First-principles data

Task: estimate the r2SCAN meta-GGA result for Sr2Ir4SnAs3 (space group P-4m2, tetragonal).
Answer: V/N 19 A^3/atom

Task: estimate the r2SCAN meta-GGA result for NaAgZnF4 (space group Imma, orthorhombic).
Answer: 4d orbital population per Ag atom (occupied states) 9.9, occupied Ag 4d band center relative to the valence band maximum -0.70 eV, 3d orbital population per Zn atom (occupied states) 10, occupied Zn 3d band center relative to the valence band maximum -4.07 eV, 2p orbital population per F atom (occupied states) 5.8 and occupied F 2p band center relative to the valence band maximum -3.58 eV

Task: estimate the r²SCAN+rVV10 result for PtCOCl2 (space group P42/m, tetragonal).
Answer: average QTAIM charge of Pt 0.69 e, average QTAIM charge of C 1.17 e, average QTAIM charge of O -1.16 e and average QTAIM charge of Cl -0.35 e

Q: What does r²SCAN+rVV10 give for BaYbAsBr (space group R3m, rhombohedral)?
A: The mean Ba Bader volume is 28.9 Å³, the mean Yb Bader volume is 18.6 Å³, the mean As Bader volume is 39.8 Å³ and the mean Br Bader volume is 38.5 Å³.

Task: estimate the r2SCAN meta-GGA result for TbAgSn (space group P63mc, hexagonal).
Answer: free-carrier plasma energy without interband screening 1.86 eV, lowest principal unscreened plasma frequency 1.29 eV, lowest plasmon energy 13.05 eV, opaque-surface solar absorptance α_sol 50 %, visible transmittance T_vis at a film thickness of 10 nm 18 % and spectral extent of optical hyperbolicity 0.01 eV

Q: What does r2SCAN meta-GGA give for NbRhGe (space group Pnma, orthorhombic)?
A: The elastic modulus c44 is 98.4 GPa, the elastic modulus c55 is 108 GPa and the elastic modulus c66 is 132 GPa.

Task: estimate the r2SCAN meta-GGA result for YZrSbO6 (space group P-31c, trigonal).
Answer: K/μ 2.10, P-wave velocity V_P 6.74 km s⁻¹, speed of sound (transverse waves) 3.64 km s⁻¹, average sound velocity 4.06 km s⁻¹, Θ_D 510 K and minimum lattice thermal conductivity 1.4 W/m·K

Task: estimate the r2SCAN meta-GGA result for BaAu6Ga2Ge2 (space group P-1).
Answer: Re ε_r at 633 nm wavelength -6.5 and imaginary part of the relative permittivity at 633 nm 20